First-principles data

A defect pair of a Cd atom occupying a Ga lattice site and a Fe atom occupying a Ga lattice site in wurtzite GaN (charge 0, spin 2, about C1 symmetry, nucleus: Ga with 4 N at 1.93 to 1.97 Å, 3.19 Å from the atom with the most spin) was studied in DD-PBE0 on HSE06 geometries (remark: the isotropic part lacks core polarization), where its ⁶⁹Ga isotropic hyperfine coupling equals 13.2 MHz and its ⁶⁹Ga anisotropic hyperfine parameter b (A∥ = a + 2b) equals 1.39 MHz.